compound, space group, method, effective mass of electrons [m₀]
Na2SrCaMg2Si2N6, C2, DFT (PBEsol), 0.36